Simulation summary

amorphous GeSe, reaction Ge-Ge + HF → Ge-F + H-Ge of one molecule with one Ge-Ge bond, at one 2.62 Å bond picked for a low transition state, with the attacked Ge bonded to 2 Se and 2 Ge, and the leaving Ge to 1 Se and 2 Ge at angles of 81° and 101° to the bond, with the molecule beside it, before it reacts
functional: r2SCAN+rVV10
remark: a learned potential made the glass
net charge on the attacked Ge by Bader partitioning: 0.59 e
q_Bader(leaving Ge): 0.50 e
net atomic charge of the molecule's F from Bader analysis: -0.81 e
Bader charge q(H) of the transferred atom: 0.63 e